{"formula": "[Co(C₂H₂O₂S)(H₂O)₄]⁰(aq)", "case": "octahedral, quartet, ligand bound by 1 carboxyl O and 1 thiol S; ligand, in any protonation state: thioglycolate", "xc": "ωB97M-V/SMD//B3LYP-D4 with no outer waters", "Wiberg bond order from Co to the ligand's carboxyl O": 0.19, "Wiberg bond order from Co to the ligand's thiol S": 0.43, "lowest Wiberg bond order from Co to water": 0.12, "highest Wiberg bond order from Co to water": 0.13}